Crystal	Symmetry	System	Method	Mean nearest-neighbor separation [Å]	Film thickness measured between the outermost atomic centers [Å]	Minimum interatomic distance [Å]
tetragonal Ca2LaCu (110) surface	#99	7.6 Å film	r2SCAN	3.178	5.445	2.916
hexagonal Sc2FeCo3 (10-10) surface	#194	8.4 Å film	PBEsol	2.463	7.117	2.319
trigonal In3PSb2 (11-20) surface	#164	6.0 Å film	PBEsol	2.824	5.299	2.596
hexagonal Y2Ni3Cu (10-10) surface	#194	13.2 Å film	r2SCAN	2.582	12.12	2.384